DFT-LDA gives Ga3PAs2 (Cc) (+1.5% (010) biaxial strain) a theoretical smallest direct gap of 0.594 eV.